Simulation summary

Formula; Space group; Theory; Remark; Calculated band gap [eV]
cubic Al₄PN₃; P4̄3m, no. 215; r2SCAN meta-GGA; doubtful: the gap is so narrow that the bands may be crossed or inverted; 0.1